First-principles data

Q: What does r2SCAN+rVV10 give for the reaction Ru(tmm)(CO)3 → Ru(tmm)(CO)2* + CO (Ru(tmm)(CO)3 = tricarbonyl(trimethylenemethane)ruthenium) on a-HfO2 surface covered with fluorine at 6.7 atoms/nm² (1.19 nm² surface unit cell) (remark: one patch of a glass that a learned potential made; the slab has a lower form)?
A: The Ru–F separation at the saddle point for the bond that forms is 2.66 Å, the Ru–C separation at the saddle point for the bond that breaks is 2.64 Å, the lower limit of the transition-state imaginary frequency is 89 cm-1 and the ΔE_ZPE of the transition state with respect to the isolated reactants is -0.01 eV.